Calculated properties

At the HSE12 level, orthorhombic In5MnPt6 in Immm shows a net moment of 0.40 μB/atom.
At the GGA-PBEsol level, orthorhombic Ni3AuCu2Sn2 in Amm2 shows an energy of formation of -0.10 eV/atom.
At the PET-OMat-S+D3(BJ) (machine-learned potential) level, orthorhombic Mo2VReS8 in Imm2 (+2.4% biaxial strain in the (010) plane, other dimensions held) shows an energy relative to the unstrained cell of 15.68 meV/atom and a mean in-plane stress, positive in tension of 5.898 GPa.
At the SCAN level, Mg7Sn in P-6m2 shows an energy of formation of -0.07 eV/atom.
According to GGA-PBEsol, monoclinic SrGaTaO5 in C2/c (+0.75% uniaxial strain along [010]) has a mean electron mass of 0.65 m_e.
At the LDA level, tetragonal Fe7Al in I4/mmm shows a bulk modulus of 228 GPa.
At the PET-OMat-S (machine-learned potential) level, tetragonal Y4Hf3 in I4/mmm (+3% biaxial strain in the (001) plane) shows a volume of 28.1 Å³/atom.
According to r²SCAN+D3(BJ), hexagonal YPd2Zn3 in P6/mmm (on the lattice of YPd2Al3) has a density of states within about 0.2 eV of the Fermi level of 0.545 states/eV per atom.
At the HSE06 level, trigonal TiSi3TaC5 in P3m1 (remark: doubtful: it includes the strain energy of another functional's geometry) shows an energy of formation of -0.15 eV/atom.
According to GGA-PBEsol, tetragonal V3Fe2 in P4/mmm (remark: doubtful) has a spin polarisation near the Fermi level of 43.87 %.
At the r²SCAN level, cubic PuAl3 in Pm-3m (+3% biaxial strain in the (001) plane) shows a density of states within about 0.4 eV of the Fermi level of 0.949 states/eV per atom, a largest spin moment on one atom of 5.158 μB, an energy relative to the unstrained cell of 12.44 meV/atom and a mean in-plane stress, positive in tension of 4.335 GPa.
At the DSH level, orthorhombic ordered SrSe0.25Te0.75 in Cmmm shows a calculated band gap of 2.95 eV.
According to r²SCAN, rhombohedral Ga4BP4Sb in R3m has a calculated band gap of 0.00 eV.
According to GGA-PBEsol, tetragonal Rb2TeCl4Br2 in I4/mmm has a volume of 31.2 Å³/atom.
According to MS1, monoclinic In6PBi2Sb3 in Cm (+3% uniaxial strain along [001]) has a density of states within about 0.4 eV of the Fermi level of 0.090 states/eV per atom.
According to HSE06, monoclinic InHfZr2N4 in P2/m has a lowest optical phonon at the zone centre (negative if imaginary) of 70.41 cm⁻¹.